Computed values

ordered InP0.5As0.5 [R3m, rhombohedral], C dopant on a P site (site 1 of 4), 1 in every 12 substituted; PBEsol (remark: doubtful: it relaxed to a cell whose proportions differ from the given one's by over 8%); energy of substitution 3.28 eV